Computed values

Bi1 Ga1 In1 P1 (P222<sub>1</sub>) was studied in PBEsol, where its volume equals 28.2 Å³ per atom.
MgCoB (P4/nmm) was studied in r²SCAN, where its volume equals 11.5 Å³ per atom.